Computed values

r²SCAN gives Re₂GdBa₃O₉ (P6₃/mmc) a net magnetic moment μ of 0.00 μB/atom.

r2SCAN+rVV10 predicts that MgRb₃I₅ (I4/mcm) has a convex hull distance ΔE_hull of 5 meV atom⁻¹, a cohesive energy of 2.84 eV/atom, a calculated density of 3.97 g/cm³ and a ΔHf (incl. SOC) of -1.535 eV/atom.

r²SCAN predicts that AlAu₄La₂Si₃ (P4̄m2) has a La 5d electron count per atom (filled states) of 2.3, a centroid of the occupied La 5d PDOS (EF = 0) of -2.78 eV, a La 4f electron count per atom (filled states) of 0.2, a centroid of the occupied La 4f PDOS (EF = 0) of -2.09 eV, an Au 5d electron count per atom (filled states) of 9.5 and a centroid of the occupied Au 5d PDOS (EF = 0) of -5.75 eV.

r²SCAN gives ZnCu₃Si (R3̄m) an ε″ (interband, 3 eV) of 11 and an ε″ (interband, 5 eV) of 6.5.